{"compound": "O vacancy with added S near the interface of SiO2 on Si3N4", "system": "at a depth of 0.2 Å in amorphous Si₃N₄ from interface 1", "method": "r2SCAN", "remark": "one site in one model; shallow levels aren't counted", "lowest-formation-energy charge state across the whole amorphous Si₃N₄ band gap [e]": 0.00}